Computed values

Crystal & Symmetry & System & Theory & E_f [eV per atom] \\
\hline
Be₃Ir & Pm3̄n & - & GGA-PBE & -0.26 \\
Cr3OsH2 & P-6m2 & - & GGA-PBE & 0.03 \\
U2BeN & Cmcm & - & r2SCAN meta-GGA & -0.50 \\
Au₄BaGe₄ & I4/m & no spin & r2SCAN meta-GGA & -0.18 \\